Crystal  Symmetry  Case  Theory  Remark  Result
ordered GaTe0.5Se0.5  -  free-standing 2D crystal  r²SCAN  -  lowest zone-center optical phonon frequency (negative if imaginary) 56.85 cm⁻¹
monoclinic ordered Ge0.125Si0.875  Cm, monoclinic  -  PBE  doubtful: it includes the strain energy of another functional's geometry  formation enthalpy 0.03 eV/atom
rhombohedral zinc silicon nitride (ZnSiN2)  R3m, rhombohedral  biaxially strained by +2.4% in the (0001) plane  PBE  -  calculated VBM–CBM gap 0.51 eV
orthorhombic TaNb2WC4  Pmm2, orthorhombic  -  PBEsol  -  unit-cell parameter a 2.849 Å; b-axis lattice constant 2.984 Å; cell parameter along the c axis 10.38 Å; crystal density 11.26 g/cm³; average distance from each atom to its closest neighbor 2.225 Å; shortest C nearest-neighbour distance 2.177 Å